1. the reaction Al(CH3CH(CH2)CH3)(EtCp)* → Al(CH3CH(CH2)CH3)* + (EtCp)* on Al/Ir-terminated IrAl(110): harmonic transition-state theory on r2SCAN+rVV10//rev-vdW-DF2 (remark: the same calculation in rev-vdW-DF2 missed its lab check on barriers) log10 of the forward rate constant in s⁻¹ (200 °C) 9.6, log10 of the forward rate constant in s⁻¹ (300 °C) 10.2, log10 of the forward rate constant in s⁻¹ (400 °C) 10.7, log10 of the backward rate constant in s⁻¹ (300 °C, per site at unit coverages) 10.2